In4Te2SeS (space group P3m1) by PBE+D3(BJ) -> bulk modulus B 28 GPa
Ga6P3AsSb2 (space group Pm) by SevenNet-0 (machine-learned potential) -> bulk modulus B 56 GPa
Al2Ag3Co3 (space group Fmmm) by EAM (force field) -> bulk modulus B 144 GPa
HfZr5N6 (space group P2/m) by PBEsol -> bulk modulus B 271 GPa
Sc2Cd3SnO8 (space group Cm) by SevenNet-0+D3(BJ) (machine-learned potential) -> bulk modulus B 98 GPa
AgMo3 (space group Pm-3n) by EAM (force field) -> bulk modulus B 249 GPa
fcc Ir (space group Fm-3m) by PBE -> bulk modulus B 351 GPa [experimental value: bulk modulus = 355 GPa (fcc, 300 K)]
Mg4CdO5 (space group Immm) by PBEsol -> bulk modulus B 155 GPa
Ga3NPAs (space group P3m1) by PET-MAD-S 1.6 (machine-learned potential) -> bulk modulus B 92 GPa
Cu2AgCo2 (space group R-3m) by EAM (force field) -> bulk modulus B 129 GPa
SiGe (space group P3m1) by PBEsol -> bulk modulus B 82 GPa
rock-salt SnS (space group Fm-3m), on the lattice of SnSe by SevenNet-l3i5 (machine-learned potential) -> bulk modulus B 35 GPa [experimental value: unstrained SnS (gamma): bulk modulus = 86 GPa]
GaIn2AsSb2 (space group P3m1) by PBE -> bulk modulus B 42 GPa
Ga2LiNaSe4 (space group C222_1) by PBEsol -> bulk modulus B 26 GPa
MnFe2Ni3 (space group P4/mmm) by MEAM (force field) -> bulk modulus B 173 GPa
FeAlO3 (space group R3c) by MACE-MPA-0 (machine-learned potential) (remark: not the ground state) -> bulk modulus B 188 GPa